Calculated properties

BiSrPO6 (P312) by CAM-B3LYP => calculated min. direct gap 6.055 eV